Formula	Symmetry	System	Functional	γ_surf [J/m^2]
BiIn3Te2	I4/mmm	(101) surface, ending in half a plane of In over Te, In and Bi	r2SCAN+rVV10	0.6
Bi2SrO4 (201)	C2/m	Bi-terminated, with O beneath	r2SCAN+rVV10	0.4
Ga3Sc9O2 (0001)	P-3m1	Sc3Ga-terminated, with O beneath	r2SCAN	1.3
güggenite (MgCu2O3)	-	(001) slab, Mg-terminated, with O and 2 Cu beneath	r2SCAN	0.8
AgOCN (10-1)	P21/m	O-terminated, with C beneath	r2SCAN+rVV10	0.2
NaCl-type BiSc (111)	-	terminated by a half-occupied layer of Sc, with Bi beneath	r2SCAN+rVV10	1.4
ScTeSe (021)	Cmcm	Se-terminated, with Te beneath	r2SCAN+rVV10	0.4
Zr5NiSb3	P63/mcm	(10-10) surface, ending in Sb over Zr	r2SCAN	1.2